Simulation summary

r2SCAN+rVV10 run on bare RuAl(110), surface Ru atom (bonded to 6 Al and 4 Ru, and to I of the adsorbate; 0.1 Å above the adsorbate-free surface's top heavy atom; one of 2 alike) beside reacted HI (split into I (on Ru) and H (on Ru)), coverage 1.00 per nm² (remark: other products may be lower) finished: shortest bond length Ru-Al = 2.56 Å, longest bond length Ru-Al = 2.65 Å, shortest bond length Ru-Ru = 2.95 Å, longest bond length Ru-Ru = 3.04 Å, bond length Ru-I (to the adsorbate) = 2.70 Å